compound	space group	system	theory	remark	result
Ca3Ga5	Cmcm	(001) slab, Ca termination above Ga and, on the other side, CaGa termination above Ca	r²SCAN	-	mean surface energy 0.86 J/m²; mean tensile surface stress averaged over directions 0.7 N/m
anosovite-type N5Ta3	-	Co substitutional on Ta, Wyckoff position 4c at (0, 0.2, 0.25)	r2SCAN with HSE06 band edges	further charges may be stable	emission width at 300 K (electron capture at charge -1) 0.51 eV